{"formula": "oxygen vacancy near the a-SiO2/a-InGaZnO4 interface", "case": "3.2 Å from interface 1 in a-SiO2, coordinated by 2 Si", "xc": "TASK", "remark": "one site in one model; includes a wider rearrangement of the stack; not converged with the cell's size; the same calculation in HSE06 missed its lab check", "thermodynamic charge-state transition energy (+2/0) measured from the valence band top of amorphous InGaZnO4 [eV]": 1.72}
{"formula": "interstitial O near the interface of amorphous HfO2 on amorphous InGaZnO4", "case": "0.5 Å into the amorphous HfO2 from interface 1, bonded to 1 O + 1 Zn at charge +2, bonded to 1 Hf + 1 In + 1 Zn at charge -2", "xc": "DFT-HSE06", "remark": "one site in one model; one charge is only metastable; the glass itself may hold the carrier; its depth differs with its charge; this method missed its lab check", "thermodynamic charge-state transition energy (0/-1) measured from the valence band top of amorphous InGaZnO4 [eV]": 2.65, "E_CBM(a-InGaZnO4) − ε(0/-1) [eV]": -0.03, "thermodynamic charge-state transition energy (0/-1) measured from the valence band top of amorphous HfO2 [eV]": 2.37, "E_CBM(a-HfO2) − ε(0/-1) [eV]": 3.18}
{"formula": "interstitial H near the a-Al2O3/a-InGaZnO4 interface", "case": "site in a-InGaZnO4 at 0.5 Å from interface no. 1, bound to 1 O in the +1 state and to 1 Ga plus 1 Zn in the -1 state", "xc": "HISS", "remark": "one site in one model; one charge is only metastable; the same calculation in HSE06 missed its lab check", "thermodynamic charge-state transition energy (+1/0) measured from the valence band top of amorphous InGaZnO4 [eV]": 6.68, "thermodynamic charge-state transition energy (+1/-1) measured from the valence band top of amorphous InGaZnO4 [eV]": 4.54}